Compound & Symmetry & Functional & Crystal density [g cm⁻³] & Decomposition energy (negative if stable) [meV per atom] & Atomization energy per atom [eV per atom] \\
\hline
In$_2$SeS$_2$ & No. 9 & r2SCAN+rVV10 & 4.59 & 46 & 3.52 \\